Computed values

[r²SCAN+rVV10] distorted cubic TaN(100) without adsorbates, surface Ta atom (bonded to 4 N, and to P of the adsorbate; 0.7 Å below the adsorbate-free surface's top heavy atom; one of 2 alike) beside reacted PCl3 (split into P (on N and Ta) and 3 × Cl (on Ta)), coverage 0.65 per nm² (remark: the thin slab distorts; the surface is metastable, as it has a lower form; other products may be lower): min. Ta-N bond distance = 2.18 Å, Ta-N bond length (max) = 2.26 Å, distance from surface Ta to the bonded P atom of the adsorbate = 2.49 Å